A dilute F dopant in ScHf5N6 (C2/m) was studied in r²SCAN, where its heat of solution of F on N's site equals -2.51 eV, its heat of solution of F on N's site at saturation equals 2.79 eV and its change of volume by one atom of F on N's site equals 4.0 Å³. Within r²SCAN, a dilute F dopant in Ta2GaN (P63/mmc) is found to have a heat of solution of F on N's site of -0.36 eV, a heat of solution of F on N's site at saturation of 3.70 eV and a change of volume by one atom of F on N's site of 3.5 Å³. A dilute F dopant in InHf3N2 (P63/mmc) was studied in r²SCAN, where its heat of solution of F on N's site equals -2.59 eV, its heat of solution of F on N's site at saturation equals 2.40 eV and its change of volume by one atom of F on N's site equals 5.3 Å³. Within r²SCAN, a dilute F dopant in YTaN2 (Pnma) is found to have a heat of solution of F on N's site of -2.86 eV, a heat of solution of F on N's site at saturation of 2.59 eV and a change of volume by one atom of F on N's site of 0.7 Å³. A dilute F dopant in ditungsten trinitride (Cm) was studied in r²SCAN, where its heat of solution of F on N's site equals -1.51 eV, its heat of solution of F on N's site at saturation equals 1.85 eV and its change of volume by one atom of F on N's site equals 1.4 Å³. A dilute F dopant in TiMoN2 (Pmmn) was studied in r²SCAN, where its heat of solution of F on N's site equals -0.45 eV, its heat of solution of F on N's site at saturation equals 3.49 eV and its change of volume by one atom of F on N's site equals 4.3 Å³.